At the MACE-MPA-0 (machine-learned potential) level, monoclinic AuAgIn3 [C2] shows an energy of formation of -0.07 eV/atom.

According to PW91, orthorhombic NaTa3O8 [Pmmn] (remark: doubtful: it includes the strain energy of another functional's geometry) has an energy of formation of -2.78 eV/atom.